DFT results

* InMgRh4Zn2 (P4/mmm), Au(Mg) defect, 1 of 4 replaced: DFT-PBEsol D(E) averaged from about 0.4 eV below to about 0.4 eV above EF 0.555 states/eV per atom